Computed values

[PBE] Pb2Sn3C5 (C2): mean distance d_avg of the 4 nearest atoms from the Sn site = 2.206 angstrom
[PBEsol] K2SnGeO4 (C2): mean distance d_avg of the 4 nearest atoms from the Sn site = 2.244 angstrom
[r2SCAN] ordered Si0.5Sn0.5 (Cm): mean distance d_avg of the 4 nearest atoms from the Sn site = 2.656 angstrom
[PBEsol] SnSi2 (Cm): mean distance d_avg of the 4 nearest atoms from the Sn site = 2.591 angstrom
[PBEsol] Sn7Si5 (C2): mean distance d_avg of the 4 nearest atoms from the Sn site = 2.685 angstrom